{"formula": "Pb2CuWO6", "sg": "C2/m", "xc": "TASK", "net magnetization [μB per atom]": 0.10}